First-principles data

* monoclinic Pb2SeTe [Cm, #8]: rev-vdW-DF2 hole mass (harmonic mean over directions) 0.180 m_e, median energy of the optical transitions 2.216 eV
* SnAsSe [Pnna], on the lattice of GeAsSe: rev-vdW-DF2 hole mass (harmonic mean over directions) 0.513 m_e
* orthorhombic CdNiO2 [Pmmm, #47]: HSE06 (remark: doubtful) hole mass (harmonic mean over directions) 0.651 m_e
* monoclinic SnPt2Se6 [C2/m, #12], -1% uniaxial strain along [010]: r²SCAN+D3(BJ) hole mass (harmonic mean over directions) 0.489 m_e, energy relative to the unstrained cell 0.939 meV/atom, uniaxial stress, positive in tension -1.284 GPa
* monoclinic AlBNP [C2/m, #12]: mBJ hole mass (harmonic mean over directions) 0.820 m_e
* triclinic C16H11IO [P1, #1], at 2 GPa: EV93 (remark: doubtful) hole mass (harmonic mean over directions) 2.064 m_e
* orthorhombic Cs2K2ZrSe4 [C222, #21]: r²SCAN (remark: doubtful) hole mass (harmonic mean over directions) 5.270 m_e
* CsHg2InTe4 [I222]: TM hole mass (harmonic mean over directions) 0.765 m_e
* tetragonal YbNbO4 [I41/amd, #141]: r²SCAN (remark: 4f levels left out) hole mass (harmonic mean over directions) 1.426 m_e, shear modulus (Hill average) 37.89 GPa, Young's modulus (Hill average) 104.8 GPa, elastic constant C11 258.8 GPa, elastic constant C12 89.95 GPa
* monoclinic Cu4Sb4Se3STe4 [Pm, #6]: rev-vdW-DF2 (remark: doubtful: the gap is so narrow that the bands may be inverted) hole mass (harmonic mean over directions) 0.472 m_e
* RbCl2 [I4/mmm], +3% biaxial strain in the (110) plane: BEEF-vdW (remark: doubtful) hole mass (harmonic mean over directions) 2.362 m_e
* C16H10ZnN4O2 [P-1], at 3 GPa: vdW-DF3-opt2 hole mass (harmonic mean over directions) 1.739 m_e
* Ga2AlB2N5 [Imm2], +3.6% shear strain between [010] and [001]: LDA (remark: doubtful) hole mass (harmonic mean over directions) 0.802 m_e
* cubic Rn [Fm-3m, #225]: TASK (remark: doubtful) hole mass (harmonic mean over directions) 2.010 m_e
* orthorhombic Ba6HfTi3O14 [Amm2, #38]: r²SCAN (remark: doubtful) hole mass (harmonic mean over directions) 1.470 m_e
* cubic Cu6SnMoS8 [F-43m, #216], +3.6% shear strain between [110] and [001]: LDA hole mass (harmonic mean over directions) 0.563 m_e
* Cd2STe [I-42d]: GLLB-SC hole mass (harmonic mean over directions) 0.295 m_e
* rhombohedral NbSeSH [R3m, #160], -1.5% uniaxial strain along [11-20]: TM hole mass (harmonic mean over directions) 0.753 m_e
* Cs2AgBiBr6 double perovskite, +2.4% biaxial strain in the (001) plane: PBEsol hole mass (harmonic mean over directions) 0.325 m_e, energy relative to the unstrained cell 5.269 meV/atom, mean in-plane stress, positive in tension 0.955 GPa
* SiC [P3m1], +2% biaxial strain in the (11-20) plane: optB88-vdW hole mass (harmonic mean over directions) 0.611 m_e; vs experimental value: unstrained SiC (6H, P63mc): hole mass 1 m_e (single overall value)
* monoclinic ZrMoWO8 [Cm, #8], +0.75% uniaxial strain along [010]: GLLB-SC (remark: doubtful) hole mass (harmonic mean over directions) 2.522 m_e
* orthorhombic Ba2ZnO3 [Immm, #71], +2% uniaxial strain along [100]: r²SCAN (remark: doubtful) hole mass (harmonic mean over directions) 1.603 m_e
* monoclinic GeSi13 [Cm, #8], at 1.5 GPa: GFN1-xTB (tight binding) hole mass (harmonic mean over directions) 0.286 m_e
* monoclinic BiSeI [P21/m, #11], +1% biaxial strain in the (100) plane: r²SCAN+D3(BJ) hole mass (harmonic mean over directions) 3.177 m_e, energy relative to the unstrained cell 0.851 meV/atom, mean in-plane stress, positive in tension 0.381 GPa
* monoclinic Na2AlCoO4 [P2/m, #10]: r²SCAN hole mass (harmonic mean over directions) 3.773 m_e
* monoclinic SrZrTi2O7 [C2, #5]: PBEsol (remark: doubtful) hole mass (harmonic mean over directions) 3.031 m_e
* orthorhombic BaPbSn2O6 [Amm2, #38], +0.5% biaxial strain in the (001) plane: PBEsol hole mass (harmonic mean over directions) 1.325 m_e, energy relative to the unstrained cell 0.477 meV/atom, mean in-plane stress, positive in tension 1.261 GPa
* monoclinic C10H24P2O4 [C2/m, #12], -2% uniaxial strain along [001]: rVV10 (remark: doubtful) hole mass (harmonic mean over directions) 3.051 m_e
* tetragonal LiCu2InTiSe4 [P-42m, #111]: TPSS (remark: doubtful) hole mass (harmonic mean over directions) 0.844 m_e
* tetragonal In4C2SSe [I-4, #82]: PBEsol hole mass (harmonic mean over directions) 0.131 m_e, shear modulus (Hill average) 36.62 GPa, Young's modulus (Hill average) 95.91 GPa, elastic constant C11 117.7 GPa, elastic constant C12 67.11 GPa
* monoclinic Li2PbGeS3Se [Cm, #8]: PBEsol hole mass (harmonic mean over directions) 0.696 m_e
* CsRbMg2Bi2 [P4mm]: PBEsol hole mass (harmonic mean over directions) 0.387 m_e